Computed values

- interstitial H near the interface of pseudomorphic Al0.25Ga0.75N on GaN(0001), 5.2 Å into the Al0.25Ga0.75N from interface 2, the N face, (000-1), of GaN against Al0.25Ga0.75N, bonded to 1 Ga + 1 N at charge +1, bonded to 3 Ga at charge -1: HISS (remark: one site in one model; the same calculation in HSE06 missed its lab check) thermodynamic charge-state transition energy (+1/-1) from the valence band top of GaN 3.22 eV
- t-phase (P42/nmc) Hf0.5Zr0.5O2 with Al and Y dopants on 6.25% and 6.25% of the cation sites and compensating vacancies on 3.12% of the O sublattice, zero pressure, one Hf14Zr14Al2Y2O62 SQS: DFT-PBEsol (remark: the same calculation in r2SCAN+rVV10 missed its lab check; the tetragonal cell is distorted, and is tetragonal only on average) energy relative to the polar o-phase (Pca2_1) -50.1 meV per formula unit
- interstitial H in a-InGaZnO4 at a reduced density of 5.24 g/cm³, EF at the CBM, referenced to ½H2: HISS (remark: a learned potential made the glass; not checked against measurements; some of its traps are shallow in r2SCAN, and may ionise in a larger cell) standard deviation of the defect formation energy across sites (q = -1) 0.45 eV
- perovskite-type LaScO3, epitaxial (110) film, in-plane biaxial strain of -2%, orthorhombic Pnma, pseudocubic cell with a ≤ b: DFT (LDA) (remark: not checked against measurements) length of lattice vector a 4.004 angstrom, unit-cell dimension b 4.004 angstrom, lattice parameter c 3.913 angstrom, V_cell/Z 62.68 Å³, mean octahedron–anion–octahedron bond angle 148.3 °, largest cell-angle deviation Δθ_max from 90° 2.6 °
- two-atom system of uncharged Lu and Ir in free space, stationary Ir atom bombarded by Lu at the stated lab energy, classical treatment, repulsive wall only, lowest state found: scalar-relativistic r²SCAN (remark: not checked against measurements) nuclear stopping cross-section Sn(E) at E = 191 eV 475 eV Å², nuclear stopping cross-section Sn(E) at E = 573 eV 984 eV Å², nuclear stopping cross-section Sn(E) at E = 1910 eV 2020 eV Å², nuclear stopping cross-section Sn(E) at E = 5731 eV 3610 eV Å²
- bare C54-TiSi2(001), reaction [C2H5O]* + HfCl4 → Cl* + [C2H5O]HfCl3 at a full inhibitor layer of ethanol (bound by EtOH → C2H5O* + H*; 5.1 per nm²), 1.57 nm² cell: r²SCAN+rVV10 (remark: the slab has a lower form) atoms-in-molecules (AIM) charge of the reacting Si atom at the transition state 0.47 e, atoms-in-molecules (AIM) charge of the reacting O atom at the transition state -1.22 e, atoms-in-molecules (AIM) charge of the reacting Hf atom at the transition state 2.48 e, atoms-in-molecules (AIM) charge of the reacting Cl atom at the transition state -0.74 e
- cyclo-CH(O)CH2CH2CHCHCH adsorbed on Ru(10-15): r²SCAN+rVV10//rev-vdW-DF2 (remark: the same calculation in rev-vdW-DF2 missed its lab check) formation energy w.r.t. H2O(g) + CH4(g) + H2(g) 4.52 eV
- Si dangling bond with two Si and one O back bonds near the Si(001)/HfSiO4 interface, 0.6 Å into the Si from interface 2, the lower (001) face of Si against HfSiO4, total charge +1, reaction: Si-H + H in a bond of the channel → bare Si + H2: DFT-r2SCAN (remark: one path at one site in one model; the same calculation in HSE06 missed its lab check) energy of the initial state with respect to a lone neutral dangling bond, a free H2 molecule and a hole at the Si VBM -0.76 eV, energy of the activated complex (ref. neutral DB alone, H2(g) and one hole at the Si VB edge) 0.73 eV, E_final − [E(isolated DB⁰) + E(H2, gas) + E(h⁺ at Si VBM)] -0.03 eV
- 4H-CSi in P6_3mc, Sn_C defect, 4H phase, 1×10^20 cm^-3 neutral defects on hexagonal C sites, average over crystal directions: r²SCAN + T-matrix and Boltzmann transport (remark: this method missed its lab check) lattice thermal conductivity κL at 300 K in the mass-only approximation for defect scattering 157 W/m-K, LTC at 300 K with the defect modelled solely by changes in interatomic force constants 271 W/m-K
- MoO2(ads) → MoO(ads) + O(ads) on hexagonal MoSi2(10-11) (Si termination): harmonic transition-state theory on rev-vdW-DF2 (remark: this method missed its lab check on barriers) log10 of the forward rate constant in s⁻¹ at 200 °C 3.3, log10 of the forward rate constant in s⁻¹ at 300 °C 4.9, log10 of the forward rate constant in s⁻¹ at 400 °C 6.1, log10 of the backward rate constant in site⁻¹ s⁻¹ at 300 °C and unit coverages 7.9
- wurtzite GaN, As_N–V_N, charge 0, spin 1/2, about Cs symmetry, nucleus: N with 4 Ga at 1.92 to 1.97 Å, 4.7 Å from the atom with the most spin: DFT-HSE06 ¹⁴N HFC principal value Aii (lowest in magnitude) 26.0 MHz, nitrogen-14 hyperfine interaction tensor eigenvalue with the middle absolute value 26.1 MHz, A(¹⁴N) principal value (largest in magnitude) 37.5 MHz, core-polarization contribution to the ¹⁴N isotropic hyperfine coupling constant -3.44 MHz
- (0001) surface of β-Si3N4 with 6.0 NH2 nm⁻² and 6.0 NH nm⁻², etch step (*N)SiF3 + HCOOH(g) → *NH + SiF3(OCHO)(g) (HCOOH breaking the last Si-N back bond; once the site has reacted with 2 HF), A = 1.50 nm² per surface cell: RPBE//r²SCAN+rVV10 (remark: r2SCAN+rVV10 missed its lab check on barriers) energy barrier from the adsorbed state 1.04 eV, transition-state energy relative to the separated reactants 0.87 eV, reverse barrier from an intermediate 1.16 eV, highest overall barrier between any state and a later state, with the desorption step counted 1.04 eV
- reaction Mo((CH3)3CN)2(N(CH3)2)2* → Mo((CH3)3CN)2(CH3NCH2)(N(CH3)2)* + H* on Mo(110) precovered with 9.1 NH per nm², lateral cell area: 1.75 nm²: RPBE//rev-vdW-DF2 (remark: the layer rearranges into a higher form than its reference, and a lower one may exist) ETS relative to the gas-phase reactant 4.98 eV
- gas-phase silylation Nb((CH3)3CN)(N(CH3)2)3 + SiH4 → Nb((CH3)3CN)(N(CH3)2)2(SiH3) + HN(CH3)2: transition-state theory with Eckart tunneling on PW6B95-D3(BJ)//ωB97X-D3(BJ) (remark: not checked against measurements) base-10 logarithm of the limiting high-pressure rate constant k∞ in cm³ molecule⁻¹ s⁻¹ at 100 °C -28.8, base-10 logarithm of the limiting high-pressure rate constant k∞ in cm³ molecule⁻¹ s⁻¹ at 200 °C -25.3, base-10 logarithm of the limiting high-pressure rate constant k∞ in cm³ molecule⁻¹ s⁻¹ at 300 °C -22.9, base-10 logarithm of the limiting high-pressure rate constant k∞ in cm³ molecule⁻¹ s⁻¹ at 400 °C -21.3
- clean TiN(100), reaction MoCl5 → MoCl5* (between the inhibitors) at a full inhibitor layer of methanethiol (bound by MeSH → CH3S* + ½ H2; 6.2 per nm²), less one molecule per cell,, slab cell with a surface area of 1.78 nm²: optB88-vdW//r²SCAN+rVV10 (remark: not checked against measurements; its electronic state is in doubt; the adsorbed precursor is ionized, so this holds only at about one per cell; the top may be a constrained point on the way into the layer) reaction barrier from the adsorbed state 0.08 eV
- tetragonal HfO4Si in I4_1/amd, V_Hf defect, defect charge of -2: DFT-r2SCAN (remark: such values missed their lab check, which had only other elements; the frozen core may make Hf's shifts 10 to 20% too large) initial-state shift in Hf 4f core-electron binding energy (ΔCEBE) from its perfect-crystal value, for a single atom 3.5 Å from the defect center -1.15 eV, initial-state ΔBE(Hf 4f) w.r.t. perfect crystal (one atom at r = 3.6 Å from defect center, 3rd highest value of 3 site types at this r) -1.15 eV, Hf 4f BE(defective) − BE(pristine), initial state only, single atom, 2nd highest value of 3 kinds of site at 3.6 Å from the defect centre -0.79 eV, initial-state ΔEB(Hf 4f), defective minus perfect crystal, for a single atom 3.6 Å from the defect centre (highest signed value of 3 site types there) -0.46 eV